Calculated properties

| crystal | symmetry | system | method | remark | result |
|---|---|---|---|---|---|
| Cu2I3 | Cc | (010) surface, 6.1 Å film | r²SCAN+SOC | - | electron work function 5.86 eV |
| Sc4Pd2AgIn | R-3m, no. 166 | V_Pd× center, 32-atom simulation cell, with respect to the elemental phases | HSE06 | doubtful: it includes the strain energy of another functional's geometry | E_f 2.92 eV |
| Ca2Au4AgGa3 | P-4m2 | - | PBEsol | - | mean density of states in a window of roughly ±0.4 eV centred on EF 0.409 states/eV per atom |
| Pd3In | Pm-3m, no. 221 | Mo_In center, substitution level 1/8 | PBEsol | - | ΔE_sub 0.64 eV |